First-principles data

With PBEsol, we obtain for a (10-11)-oriented La1 Mg8 Sb6 surface (R-3, #148) (slab thickness = 13.3 Å) a surface energy γ of 0.6 J/m².
With HSE06, we obtain for a (100)-oriented Eu1 Sn2 Zn2 surface (P4/nmm, #129) (slab thickness = 6.8 Å) (remark: doubtful: it includes the strain energy of another functional's geometry) a surface energy γ of 0.6 J/m².
With HSE06, we obtain for the Mo_V defect in vanadium monoselenide (Cmcm, #63) (substituted fraction x = 1/16) a calculated energy gap between occupied and unoccupied states of 1.330 eV, a cell spin magnetic moment of 1 μ_B and a maximum spin magnetic moment on a single atom of 2.567 μ_B.
With vdW-DF2, we obtain for the neutral V_Te defect (next to 4 Zn) in Cd4 S5 Te3 Zn4 (P3m1, #156) (48-atom supercell) a cell spin magnetic moment of 0.044 μ_B and a maximum spin magnetic moment on a single atom of 0.007 μ_B.
With LDA, we obtain for Cd4Se3Te (Cm) (remark: doubtful: the gap is so narrow that the bands may be inverted) a harmonic mean of the directional hole effective masses of 0.094 m₀.
With r2SCAN, we obtain for Ag2 Be1 Se2 Si1 Te2 (C2, #5) an electron band mass of 0.17 m₀.
With PBEsol, we obtain for a (100) film of YScGa (about 8 Å thick (on the ordered crystal's own axes), with Cd for the outermost Ga) an average DOS within approximately ±0.2 eV of the Fermi level of 1.488 states/eV per atom.
Calculations on the Co_Ni defect in Ni1 Pt2 Zn1 (P4/mmm, #123) (substituted fraction x = 1/8) with MACE-MPA-0 (machine-learned potential) yield a substitution energy E_sub of 0.3 eV.